{"formula": "ordered Ta0.75Nb0.25S2", "sg": "Imm2", "xc": "LDA", "remark": "doubtful", "density of states within about 0.4 eV of the Fermi energy [states/eV per atom]": 0.628}
{"formula": "Cd7SeTe6", "sg": "R-3m", "xc": "PBE", "remark": "doubtful", "density of states within about 0.4 eV of the Fermi energy [states/eV per atom]": 0.321}